We ran HSE on NiRh(100) in I4_1/amd (3.6 Å film) and found that its DOS near EF (about ±0.2 eV) is 0.303 states/eV per atom, its spin polarisation of the electronic states near the Fermi level is -5.41 % and its largest single-site spin moment (m_max) is 1.321 μB.